Simulation summary

When PbZrO3 [Pbam] (+3% biaxial strain in the (001) plane) is calculated with GW (G₀W₀@r²SCAN), the theoretical direct gap E$_g$,dir is 3.774 eV.
We ran GW (G₀W₀@r²SCAN) on C$_2$H$_4$N$_2$S$_2$ [P2$_1$/c] (at 1 GPa) and found that its theoretical direct gap E$_g$,dir is 4.101 eV.
When Ca2Ta2O7 [Fd-3m] (-0.5% uniaxial strain along [110]) is calculated with r2SCAN, the theoretical direct gap E$_g$,dir is 2.699 eV.
We ran LDA (VWN) on S$_2$Sn [R$\bar{3}$m] and found that its theoretical direct gap E$_g$,dir is 1.273 eV. Measurements on S2Sn (CdI2 type (C6), P-3m1) find a smallest direct gap of 2.88 eV (direct transition, optical absorption).
When ordered SrPb$_2$O$_2$Br$_{0.5}$Cl$_{1.5}$ [P1] (biaxially strained by -3% in the (001) plane) is calculated with HSE06, the theoretical direct gap E$_g$,dir is 3.229 eV.
We ran PBE0 on Li2ZnGeS4 [I-42m] and found that its theoretical direct gap E$_g$,dir is 4.121 eV. Experimentally, Li2ZnGeS4 (β, monoclinic, Pc) has a band gap of 3.49 eV.
When β-F$_2$Kr [P4$_2$/mnm] (at 1 GPa) is calculated with HSE06+D3, the theoretical direct gap E$_g$,dir is 5.389 eV and the hole effective mass m$_h$* harmonically averaged over directions is 2.043 m₀.
When AsBiCdO$_5$ [P$\bar{1}$] is calculated with r2SCAN, the theoretical direct gap E$_g$,dir is 3.779 eV.
When C$_2$H$_5$F$_6$N$_2$Bi [P2$_1$/c] is calculated with PBE0, the theoretical direct gap E$_g$,dir is 5.285 eV.
We ran evGW0@r²SCAN on AuCl$_3$ [P2$_1$/c] and found that its theoretical direct gap E$_g$,dir is 3.646 eV.
When Ag$_2$HfRb$_2$Se$_4$ [C222] (in the Rb$_2$Ag$_2$HfS$_4$ lattice) is calculated with evGW0@PBEsol, the theoretical direct gap E$_g$,dir is 3.124 eV.
We ran r2SCAN on AuK$_3$S$_2$ [R32] and found that its theoretical direct gap E$_g$,dir is 2.010 eV.
When HfSSe [P6$_3$mc] is calculated with MS0, the theoretical direct gap E$_g$,dir is 1.864 eV.
We ran rVV10 on C$_6$H$_8$Cl$_2$N$_2$Pd [P2/c] and found that its theoretical direct gap E$_g$,dir is 1.192 eV.
We ran HSE06 on BGaIn$_2$NP$_3$ [P1] (biaxially strained by -2% in the (010) plane) and found that its theoretical direct gap E$_g$,dir is 0.723 eV, its energy relative to the unstrained structure is 9.620 meV atom⁻¹ and its mean in-plane stress σ$_∥$ (positive = tensile) is -4.405 GPa.
We ran r²SCAN+rVV10 on C16H10HgN4S4 [C2] (-2.4% biaxial strain in the (001) plane) and found that its theoretical direct gap E$_g$,dir is 2.701 eV.